When the first activated complex formed as NH3 splits the molybdenum–oxygen bond of MoO2(OH)-OMoO2OH (a cluster mimicking MoO3) in aqueous solution (3 further explicit waters, etchant at 1 mol/L, a path on which the metal first binds the new group; at this point: Mo-N forms and H transfer) is calculated with ωB97M-V/SMD//B3LYP-D4, the Mo-O Wiberg bond order (bond to the leaving group) is 0.95. We ran ωB97M-V/SMD//B3LYP-D4 on the second transition state of Mo-O bond rupture in the wet etching of MoO3 by aqueous HF2⁻ (cluster model MoO2(OH)-OMoO2OH) (4 further explicit waters, etchant at 1 mol/L, a path on which the metal first binds the new group; at this point: Mo-F forms and H transfer) and found that its Mo-O Wiberg bond order (bond to the leaving group) is 0.76, its intrinsic atomic orbital charge on the central Mo is 1.94 e and its intrinsic atomic orbital charge on the leaving O is -0.83 e.